| formula | space group | system | experimental value | functional | result |
|---|---|---|---|---|---|
| Hf2SrBaO6 | P4/mmm | - | - | PBE | elastic constant C33 328.5 GPa; elastic constant C44 82.42 GPa; Poisson's ratio (Voigt–Reuss–Hill average) 0.245; vL (polycrystal) 6.160 km/s; polycrystalline transverse sound velocity 3.582 km/s; Debye temperature from elastic constants 483.5 K |
| Sn2PbSi | R3m | - | - | RPBE | elastic constant C33 68.25 GPa; elastic constant C44 18.52 GPa; Poisson's ratio (Voigt–Reuss–Hill average) 0.254; vL (polycrystal) 3.336 km/s; polycrystalline transverse sound velocity 1.916 km/s; Debye temperature from elastic constants 192.9 K |
| ZrHfCs4I12 | R-3m | - | - | PBEsol | elastic constant C33 21.35 GPa; elastic constant C44 5.30 GPa; Poisson's ratio (Voigt–Reuss–Hill average) 0.269; vL (polycrystal) 1.943 km/s; polycrystalline transverse sound velocity 1.092 km/s; Debye temperature from elastic constants 103.6 K |
| silicon(IV) oxide (SiO2) | R32 | - | SiO2 (amorphous): Debye temperature = 491 K (298 K, from elastic constants, from room-temperature elastic data); SiO2 (amorphous, fused quartz): longitudinal speed of sound = 5970 m/s, or 5.97 km/s (ultrasound); SiO2 (amorphous, vitreous silica): transverse speed of sound = 3750 m/s (ultrasonics); SiO2 (amorphous, vitreous): Poisson's ratio = 0.17 (298 K) | PBE | elastic constant C33 227.7 GPa; elastic constant C44 41.21 GPa; Poisson's ratio (Voigt–Reuss–Hill average) 0.316; vL (polycrystal) 7.072 km/s; polycrystalline transverse sound velocity 3.669 km/s; Debye temperature from elastic constants 481.2 K |
| Cs3RbBrICl2 | P4/mmm | - | - | PBEsol | elastic constant C33 31.69 GPa; elastic constant C44 3.27 GPa |
| Ga2YN3 | P-3m1 | - | - | r2SCAN | elastic constant C33 420.8 GPa; elastic constant C44 87.92 GPa; Poisson's ratio (Voigt–Reuss–Hill average) 0.313; vL (polycrystal) 6.823 km/s; polycrystalline transverse sound velocity 3.563 km/s; Debye temperature from elastic constants 531.8 K |
| In3Mg | P4/mmm | relaxed from Cmmm | - | LDA | elastic constant C33 65.59 GPa; elastic constant C44 11.41 GPa; structural energy difference relative to the P4/mmm form 0.00 meV/atom; Poisson's ratio (Voigt–Reuss–Hill average) 0.384; vL (polycrystal) 3.087 km/s; polycrystalline transverse sound velocity 1.340 km/s |
| zirconium(IV) oxide (ZrO2) | P42/nmc | - | Poisson's ratio = 0.32 (tetragonal, ceramic); ZrO2 (phase not stated): longitudinal speed of sound = 7020 m/s, or 7.02 km/s (ceramic, sample density 5.70 g/cm3), transverse speed of sound = 3.66 km/s (ceramic, sample density 5.70 g/cm3) | r2SCAN | elastic constant C33 301.3 GPa; elastic constant C44 27.56 GPa; Poisson's ratio (Voigt–Reuss–Hill average) 0.334; vL (polycrystal) 6.867 km/s; polycrystalline transverse sound velocity 3.433 km/s; Debye temperature from elastic constants 510.9 K |
| titanium trialuminide (TiAl3) | I4/mmm | lattice parameters set to ZrAl3 values | - | PBE | elastic constant C33 145.1 GPa; elastic constant C44 57.87 GPa; Poisson's ratio (Voigt–Reuss–Hill average) 0.153; vL (polycrystal) 7.027 km/s; polycrystalline transverse sound velocity 4.496 km/s; Debye temperature from elastic constants 566.8 K |
| anti-Ruddlesden-Popper Ca4Sb2O | I4/mmm | - | - | r2SCAN+rVV10 | elastic constant C33 99.09 GPa; elastic constant C44 32.03 GPa; Poisson's ratio (Voigt–Reuss–Hill average) 0.221; vL (polycrystal) 5.185 km/s; polycrystalline transverse sound velocity 3.104 km/s; Debye temperature from elastic constants 348.7 K |
| Al3GaO6 | R3 | - | - | r2SCAN | elastic constant C33 465.7 GPa; elastic constant C44 129.3 GPa; Poisson's ratio (Voigt–Reuss–Hill average) 0.256; vL (polycrystal) 9.766 km/s; polycrystalline transverse sound velocity 5.593 km/s; Debye temperature from elastic constants 897.0 K |
| ZnSnN2 | R-3m | on the lattice of ZnGeN2 | - | PBEsol | elastic constant C33 560.5 GPa; elastic constant C44 122.1 GPa; Poisson's ratio (Voigt–Reuss–Hill average) 0.316; vL (polycrystal) 7.878 km/s; polycrystalline transverse sound velocity 4.088 km/s; Debye temperature from elastic constants 643.0 K |